DFT results

* a-InGaZnO4 (cooling rate 270 K/ps), Ga atom (bonded to 5 O; 3.81 Å from the defect) at interstitial H (charge -1; as H on metal; nearest metals Ga at 1.6 Å, Ga at 2.2 Å, In at 2.2 Å, Ga at 2.8 Å and Zn at 3.0 Å): LAK on r2SCAN geometries (remark: such values missed their lab check; a learned potential made the glass; usually not the lowest form at this charge) ⁷¹Ga C_Q -18.2 MHz
* amorphous Ga2O3, Ga atom (bonded to 5 O at 1.83 to 2.02 Å), defect-free, quenched sample 2: HSE06 on r2SCAN geometries (remark: such values missed their lab check; a learned potential made the glass) ⁷¹Ga C_Q -17.1 MHz
* amorphous 1:3:2 indium-gallium-zinc oxide, Ga atom (bonded to 4 O; 2.43 Å from the defect) at interstitial H (charge -1; as a hydroxyl; nearest metals Ga at 2.4 Å, Zn at 2.5 Å, Zn at 2.5 Å, Zn at 2.7 Å and Ga at 2.7 Å): r²SCAN (remark: such values missed their lab check; a learned potential made the glass; metals trap two of the electrons, and in HSE06 such forms are almost never as stable as charge +1; includes a lasting rearrangement of the glass) ⁷¹Ga C_Q 20.3 MHz, quadrupolar asymmetry parameter ηQ 0.38